HSE06 run on CuAuZnSiSe4 [I-4] finished: average volume per atom = 22.8 Å^3/atom
MACE-MPA-0 (machine-learned potential) run on IrNiSi (iridium nickel silicide) [P42/mmc, #131] finished: E_f = -0.47 eV per atom
SevenNet-0 (machine-learned potential) run on KAgZn3S4 (potassium silver zinc sulfide) [Cm, #8] finished: average volume per atom = 22.3 Å^3/atom
PBEsol run on ZrPdGa intermetallic [P-6m2, #187], keeping the NbPdGa lattice (remark: doubtful) finished: density of states within about 0.2 eV of the Fermi energy = 0.471 states/eV per atom
r2SCAN+rVV10 run on SnS2 [R-3m], on the lattice of ZrS2 finished: calculated band-gap energy = 1.34 eV; vs observed: SnS2 (P-3m1): band gap = 2.21 eV (single crystal, grown by chemical vapor transport)
HSE06 run on Ni3N [P6322], +2.4% biaxial strain in the (10-10) plane finished: density of states within about 0.2 eV of the Fermi energy = 0.357 states/eV per atom, strain energy = 10.28 meV per atom, average in-plane normal stress (+ tensile, − compressive) = 6.861 GPa
PBEsol run on SrGa2Bi intermetallic [P4/mmm, #123] finished: elastic stiffness c33 = 62.22 GPa, elastic stiffness c44 = 30.41 GPa, ν_VRH = 0.272, longitudinal wave speed cL in a polycrystal = 3.160 km/s, shear sound speed (polycrystalline) = 1.768 km/s, Debye temperature ΘD from the average sound velocity = 199.7 K
PET-OMat-S (machine-learned potential) run on Ti6RuTe2 (titanium ruthenium telluride) [P-62m, #189] finished: lowest zone-center optical phonon frequency (negative if imaginary) = 81.34 1/cm
r2SCAN run on AgSn2 intermetallic [Fm-3m, #225], +0.8% biaxial strain parallel to (111) finished: lowest zone-center optical phonon frequency (negative if imaginary) = 82.38 1/cm
PBEsol run on ordered PbS0.4Se0.4Te0.2 [R3m, #160], uniaxially strained by +1% along [0001] finished: strain energy = 0.418 meV per atom, uniaxial stress (tension positive) = 0.479 GPa
SevenNet-0 (machine-learned potential) run on Ti2W intermetallic [I4/mmm, #139], -3% biaxial strain parallel to (001) finished: lowest zone-center optical phonon frequency (negative if imaginary) = 108.0 1/cm
r2SCAN run on zincblende MgSe, -0.8% biaxial strain parallel to (001) finished: strain energy = 0.528 meV per atom, average in-plane normal stress (+ tensile, − compressive) = -0.397 GPa
revPBE0 run on ordered Sr3Si0.5Ge0.5O [Imm2, #44], at 2 GPa finished: average volume per atom = 25.1 Å^3/atom
PBEsol run on ordered AlP0.5As0.5 [R3m, #160] finished: E_f = -0.50 eV per atom
PET-OMAD-S (machine-learned potential) run on Ta3Pd [Pm-3n] finished: B0 = 203 GPa
PBEsol run on NbTa2Mo5 intermetallic [I4/mmm, #139] (remark: without LO-TO splitting) finished: highest phonon wavenumber at q = 0 (without LO–TO splitting) = 262 1/cm
r2SCAN run on HfGaAl2 intermetallic [P4/mmm, #123] finished: electron-phonon resistivity at 300 K = 10.7 uOhm cm
r2SCAN+D4 run on CuBC4N4 [P-43m], -2.4% biaxial strain in the (001) plane (remark: without LO-TO splitting) finished: highest phonon wavenumber at q = 0 (without LO–TO splitting) = 2323 1/cm
SG4 run on Al4As3Sb [P3m1] (remark: without LO-TO splitting) finished: highest phonon wavenumber at q = 0 (without LO–TO splitting) = 377 1/cm
r2SCAN run on HfZnAl2 intermetallic [P4/mmm, #123] finished: average volume per atom = 16.3 Å^3/atom
r2SCAN run on FeOsRhGe (iron osmium rhodium germanide) [F-43m, #216] finished: average volume per atom = 13.5 Å^3/atom
PBEsol+D3 run on BaSr2Ca2O5 [C2/m] (remark: doubtful: it includes the strain energy of another functional's geometry) finished: E_f = -2.85 eV per atom
PBEsol run on ordered Ta0.25Nb0.75Mo [Pmmm, #47] finished: average volume per atom = 16.3 Å^3/atom
RPA@PBEsol run on B19 TiPt [Pmma] (remark: doubtful: it includes the strain energy of another functional's geometry) finished: E_f = -0.97 eV per atom
r2SCAN run on Ba2GaSbO6 [Fm-3m, #225] (remark: without LO-TO splitting) finished: highest phonon wavenumber at q = 0 (without LO–TO splitting) = 720 1/cm
HSE06 run on RhPt2Sn2 intermetallic [P-3m1, #164], keeping the RhPt2Ga2 lattice finished: density of states within about 0.2 eV of the Fermi energy = 0.439 states/eV per atom
PBEsol run on Cs2LiInCl6 (cesium lithium indium chloride) [P-3m1, #164] finished: calculated band-gap energy = 3.58 eV
PET-MAD-S 1.6 (machine-learned potential) run on Sn6S3TeSe2 [Cm, #8] finished: average volume per atom = 27.8 Å^3/atom
r2SCAN run on ordered K0.5Li0.5BeSb [P-3m1, #164], keeping the KLiBe2As2 lattice finished: density of states within about 0.2 eV of the Fermi energy = 0.072 states/eV per atom
HSE06 run on ordered AgGaS1.5Te0.5 [C2, #5] finished: a-axis lattice constant = 12.18 Å, unit-cell edge length b = 5.832 Å, c lattice constant = 6.050 Å, ρ_calc = 5.047 g/cc, average nearest-neighbor distance = 2.404 Å, conventional-cell β = 117.6 deg
PBEsol run on AgPt2Zn intermetallic [I-4m2, #119] finished: Debye temperature ΘD from the average sound velocity = 232.9 K
r2SCAN run on Sr2Co3O5 [Immm] (remark: doubtful: the cell isn't fully relaxed) finished: magnetization M = 0.81 μB/atom